r2SCAN+D3(BJ) predicts that SnNbHfS6 in R3 has a volumetric mass density of 4.849 g cm⁻³, an average nearest-neighbour interatomic distance of 2.482 angstrom, a length of lattice vector a of 6.306 angstrom, a cell length c of 17.38 angstrom and a mean Nb-site bond distance (CN = 6) of 2.483 angstrom.

DFT-r2SCAN predicts that SiTe2 (silicon ditelluride) in Fd-3m has a volumetric mass density of 5.697 g cm⁻³, an average nearest-neighbour interatomic distance of 2.733 angstrom, a length of lattice vector a of 10.97 angstrom and a mean Si-site bond distance (CN = 6) of 2.733 angstrom. Experiment gives SiTe2 (CdI2 type, P-3m1) a density of 4.39 g/cm³ (pycnometry).

DFT-r2SCAN predicts that SnPb7Se8 in P4/mmm has a volumetric mass density of 7.805 g cm⁻³, an average nearest-neighbour interatomic distance of 3.068 angstrom, a length of lattice vector a of 6.163 angstrom, a cell length c of 12.33 angstrom and a mean Se-site bond distance (CN = 6) of 3.082 angstrom.

DFT-r2SCAN predicts that ZnAu4 in I4/mmm has a volumetric mass density of 16.91 g cm⁻³, an average nearest-neighbour interatomic distance of 2.777 angstrom, a length of lattice vector a of 2.984 angstrom, a cell length c of 18.83 angstrom and a mean Zn-site bond distance (CN = 12) of 2.795 angstrom.